{"compound": "pyrite-type RuS2", "method": "r²SCAN, without spin-orbit coupling, over all directions", "mean electron mass [m_e]": 0.38}
{"compound": "Ca3SbBO3", "space_group": "P63/mmc", "system": "carriers: electrons", "method": "HSE06 with spin-orbit coupling where it matters, over all directions", "mean electron mass [m_e]": 0.66}
{"compound": "M'-YTaO4", "method": "r²SCAN+rVV10", "mean electron mass [m_e]": 1.85}
{"compound": "calcium titanium tin oxide (CaTi2SnO6)", "space_group": "Amm2, No. 38", "method": "HSE06 with spin-orbit coupling where it matters, over all directions", "mean electron mass [m_e]": 1.47}
{"compound": "strontium cerium nitride (SrCeN2)", "space_group": "R-3m, No. 166", "method": "r²SCAN, without spin-orbit coupling, over all directions", "mean electron mass [m_e]": 7.86}
{"compound": "Er2Ge2O7", "space_group": "Fd-3m, No. 227", "method": "HSE06 with spin-orbit coupling where it matters, over all directions", "remark": "without spin-orbit coupling", "mean electron mass [m_e]": 0.34}
{"compound": "ZnAlAsS", "space_group": "R3m, No. 160", "method": "r²SCAN+rVV10, without spin-orbit coupling, over all directions", "mean electron mass [m_e]": 0.21}
{"compound": "Be2GeSiN4", "space_group": "I-4", "method": "HSE06 with spin-orbit coupling where it matters, over all directions", "mean electron mass [m_e]": 0.39}
{"compound": "TiSnO4", "space_group": "I41md", "method": "HSE06 with spin-orbit coupling where it matters, over all directions", "mean electron mass [m_e]": 1.02}
{"compound": "aluminum tantalum oxide (AlTaO3)", "space_group": "C2/m, No. 12", "method": "DFT (r2SCAN)", "mean electron mass [m_e]": 1.22}
{"compound": "scandium indium nitride (ScInN2)", "space_group": "Pna2_1, No. 33", "method": "HSE06 with spin-orbit coupling where it matters, over all directions", "mean electron mass [m_e]": 0.46}
{"compound": "Al(SO4)F", "space_group": "P-1, No. 2", "method": "r²SCAN+rVV10", "mean electron mass [m_e]": 0.54}
{"compound": "Mg2GaPN4", "space_group": "Pmn2_1, No. 31", "method": "DFT (r2SCAN)", "mean electron mass [m_e]": 0.33}
{"compound": "mercury cadmium oxide (HgCd3O4)", "space_group": "Pmn2_1, No. 31", "method": "HSE06 with spin-orbit coupling where it matters, over all directions", "mean electron mass [m_e]": 0.13}
{"compound": "MgIn2GeN4", "space_group": "I-42m, No. 121", "method": "DFT (r2SCAN)", "mean electron mass [m_e]": 0.15}
{"compound": "yttrium indium oxide (Y3InO6)", "space_group": "Ia-3, No. 206", "system": "carriers: electrons", "method": "HSE06 with spin-orbit coupling where it matters, over all directions", "mean electron mass [m_e]": 0.39}
{"compound": "yttrium tungsten oxide (Y6WO12)", "space_group": "R-3, No. 148", "method": "HSE06 with spin-orbit coupling where it matters, over all directions", "mean electron mass [m_e]": 15.78}
{"compound": "rubidium praseodymium telluride (RbPrTe4)", "space_group": "P4/nbm, No. 125", "system": "carriers: electrons", "method": "HSE06 with spin-orbit coupling where it matters, over all directions", "remark": "without spin-orbit coupling", "mean electron mass [m_e]": 0.48}
{"compound": "delafossite CuTaN2", "space_group": "R-3m", "method": "r²SCAN+rVV10, without spin-orbit coupling, over all directions", "mean electron mass [m_e]": 0.40}
{"compound": "CaB2C6", "space_group": "Fmm2, No. 42", "method": "HSE06 with spin-orbit coupling where it matters, over all directions", "mean electron mass [m_e]": 0.27}
{"compound": "Cu7PS6", "space_group": "P213", "method": "r²SCAN, without spin-orbit coupling, over all directions", "mean electron mass [m_e]": 0.66}
{"compound": "potassium zinc titanium oxide (K2ZnTiO4)", "space_group": "Pca2_1, No. 29", "method": "DFT (r2SCAN)", "mean electron mass [m_e]": 0.64}
{"compound": "Y2O2(O2)", "space_group": "C2/m, No. 12", "method": "r²SCAN, without spin-orbit coupling, over all directions", "mean electron mass [m_e]": 1.39}
{"compound": "thallium neodymium sulfide (TlNdS2)", "space_group": "R-3m, No. 166", "system": "carriers: electrons", "method": "HSE06 with spin-orbit coupling where it matters, over all directions", "remark": "without spin-orbit coupling", "mean electron mass [m_e]": 0.83}